Q: What does DFT (r2SCAN) give for interstitial Re in diamond cubic Si (space group Fd-3m) (in its lowest form at each charge)?
A: The isotropic elastic dipole in charge state 0 (positive for lattice expansion) is 0.0 eV.